First-principles data

crystal & system & method & remark & shortest O-Mo distance from the solute [Å] & Bader charge of the O solute [e] & Voronoi volume of the O solute [Å³] \\
\hline
O at the Σ11 (113)[1-10] symmetric tilt grain boundary in bcc Mo & most stable site, one solute atom per 0.99 nm² & r2SCAN & - & 2.06 & -1.24 & 12.3 \\
O solute at the CSL-matched Mo(110)‖Ru(0001) interface & most stable site, one solute atom per 1.05 nm², matched at 15:16 surface cells, rotated by 24.7°, Ru strained by 3% and 0.9% & r2SCAN & an idealized interface, with no sites tried inside the Ru & 1.97 & -1.24 & 10.4 \\